According to r2SCAN+rVV10, HfSc2Se4 (space group P2_1/m, No. 11) (wavelength: 633, thickness: 200) has a contrast of the reflectance between polarisations at 633 nm of 7 points.